| Crystal | Case | Method | Remark | Result |
|---|---|---|---|---|
| α-cristobalite SiO2(101) with 4.9 single silanols per nm² | etch step (*O)2Si(OH)2 + H2O(g) + NH3(g) → (*O)Si(OH)3 + *OH + NH3(g) (H2O breaking the Si-O back bond, with NH3 as the proton's relay; once the site has reacted with 1 H2O), 1.63 nm² cell | r2SCAN+rVV10 | the saddle covers only a later part of the step | ZPE correction to the activation energy from the adsorbed state 0.00 eV; zero-point energy correction to the TS energy with respect to the isolated reactants 0.21 eV |
| Si(110) surface with each topmost Si atom bonded to one H atom | etch step (*Si)(*SiH)2SiH + HF(g) → (*SiH)2SiHF + *SiH (HF breaking the Si-Si back bond), 1.25 nm² surface cell | r2SCAN+rVV10 | - | ZPE correction to the activation energy from the adsorbed state -0.05 eV; zero-point energy correction to the TS energy with respect to the isolated reactants -0.03 eV; ΔZPE_ads (before reaction) 0.02 eV; ΔZPE_rxn (separated reactants → product) 0.03 eV |